Calculations on PbB2O3F2 [P31m] (temperature: 300) with Boltzmann equation in PET-OMat (on a structure that the potential relaxed and DFT didn't) yield a mean lattice thermal conductivity at 300 K by the Boltzmann equation in a learned potential of 6.30 W/(m K), a lattice thermal conductivity in its best direction at 300 K by the Boltzmann equation in a learned potential of 7.60 W/(m K), a lattice thermal conductivity in its worst direction at 300 K by the Boltzmann equation in a learned potential of 3.60 W/(m K), a ratio of the best direction's lattice thermal conductivity to the worst's at 300 K by the Boltzmann equation in a learned potential of 2.14, a mean lattice thermal conductivity with one isotope of each element at 300 K by the Boltzmann equation in a learned potential of 6.40 W/(m K) and a mean width of the phonons, as a share of their frequency, at 300 K by the Boltzmann equation in a learned potential of 1.4 %.

With evGW0 from r²SCAN, we obtain for Li2CdBr4 (lithium cadmium bromide) [I-42m] a least direct gap by evGW0 of 6.28 eV.

Calculations on (PCl4)(TeCl5) [P4/n] with r²SCAN+D4 yield a density of 2.47 g/cm³ and an energy above competing phases of 17 meV/atom.

With r2SCAN meta-GGA, we obtain for In2TeSe [R-3m] a volume of 27.7 Å³/atom.

Calculations on molybdenum difluoride dioxide [Cc] with DD-r²SCANH with spin-orbit coupling yield a theoretical band gap of 6.50 eV.

Calculations on LiMgB (lithium magnesium boride) [Pnma] with r2SCAN meta-GGA yield a density of 1.57 g/cm³, a cohesive energy of 3.20 eV/atom and a states at Fermi level of 0.107 per eV per atom.

With PBEsol, harmonic, we obtain for NaN3 [I4/mcm] (element: Na) a lowest optical phonon at Γ (negative if imaginary) by PBEsol of 114 cm⁻¹, a highest phonon at Γ without the LO shift by PBEsol of 2115 cm⁻¹, a lowest phonon among the waves that double the cell (negative if imaginary) by PBEsol of 77 cm⁻¹, a most imaginary phonon (negative, or 0 if there is none) by PBEsol of 0 cm⁻¹, a top of the phonon spectrum by PBEsol of 2178 cm⁻¹ and a mean phonon frequency by PBEsol of 503 cm⁻¹.

With r²SCAN+rVV10, we obtain for Cs3HfTe3I [P6_3] (remark: without LO-TO splitting) a highest zone-center phonon frequency of 168 cm-1.